DFT results

According to r²SCAN, Ba6Zn2In [Immm] has a ρ_calc of 4.41 g/cm3.
According to r²SCAN, Ti3Mo2Zn [Cmmm] has an electric field gradient (EFG) Vzz at molybdenum nuclei of -5.48 ×10²¹ V/m², an electric field gradient asymmetry η at the molybdenum nucleus of 0.94, a size of the Mo NMR quadrupolar coupling CQ of 2.92 MHz, a highest-frequency Mo NQR line of 0.779 MHz, an electric field gradient (EFG) Vzz at zinc nuclei of 2.95 ×10²¹ V/m² and an electric field gradient asymmetry η at the zinc nucleus of 0.39.
At the r²SCAN level, monoclinic N1 S5 Y5 [C2/m, monoclinic] shows a wavelength of the reflectance dip of 570 nm and a reflectance R(λ_dip) of 6 %.
At the r²SCAN level, orthorhombic Mg2 Ni1 Ru1 Sb2 [Ibam, orthorhombic] shows a bulk modulus of 90 GPa.